First-principles data

We ran DFT-r2SCAN on Ru (ruthenium) [Fm-3m, No. 225] ([110] compression with full transverse and shear relaxation) (remark: not checked against measurements; in r2SCAN an instability sets in before the peak) and found that its ideal compressive strength (first maximum of the true stress) is 114.5 GPa, its compressive engineering strain at peak stress is 14.7 % and its σ_ideal/E is 0.225.